{"formula": "diamond cubic Si", "sg": "Fd-3m", "experiment": "longitudinal speed of sound = 9050 m/s (average value), transverse speed of sound = 5420 m/s, or 5.42 km/s (average value), Debye temperature = 625 K (approximate value)", "xc": "GFN1-xTB (tight binding)", "longitudinal wave speed c_L in a polycrystal [km s⁻¹]": 8.318, "transverse wave speed c_T in a polycrystalline solid [km s⁻¹]": 4.711, "Debye temperature Θ_D from the average sound velocity [K]": 556.7}
{"formula": "Ti5CN4", "sg": "I4/m", "case": "-0.8% biaxial strain in the (001) plane", "xc": "PBE", "volume [A^3/atom]": 10}
{"formula": "Mn2Hg2S3Se", "sg": "No. 160", "xc": "MACE-MPA-0 (machine-learned potential)", "remark": "not the ground state", "volume [A^3/atom]": 26}
{"formula": "HfSn3S3Se5", "sg": "Pm", "xc": "PET-OMat-S+D3(BJ) (machine-learned potential)", "lowest zone-centre optic mode frequency (negative when imaginary) [cm^-1]": 22.76}
{"formula": "defect chalcopyrite CdGa2Se4", "sg": "No. 82", "case": "+3% (001) biaxial strain", "experiment": "unstrained CdGa2Se4 (I-4): smallest direct gap = 2.43 eV (optical absorption)", "xc": "HSE06", "calculated minimum vertical band gap [eV]": 2.287}
{"formula": "WCrO6", "sg": "P4/mmm", "xc": "SCAN", "remark": "doubtful: it includes the strain energy of another functional's geometry", "formation energy [eV per atom]": -1.7}
{"formula": "rhombohedral CsGeCl3", "sg": "R3m", "case": "+0.75% uniaxial strain along [1-100]", "xc": "PBEsol", "calculated band gap [eV]": 2.0}
{"formula": "RuCo", "sg": "No. 156", "xc": "PBE", "net spin moment [μB per atom]": 0.6}
{"formula": "In2Sb2SeSTe4", "sg": "No. 44", "xc": "PBEsol", "average DOS within approximately ±0.2 eV of the Fermi level [states/eV per atom]": 0.355}
{"formula": "Al2AsBi", "sg": "No. 160", "xc": "PBEsol", "volume [A^3/atom]": 27}
{"formula": "HfCoNiSi2", "sg": "I-4m2", "xc": "PBE", "remark": "doubtful: it includes the strain energy of another functional's geometry", "formation energy [eV per atom]": -0.7}
{"formula": "CuInC2O6", "sg": "No. 148", "case": "at 3 gigapascals", "xc": "r2SCAN", "volume [A^3/atom]": 10}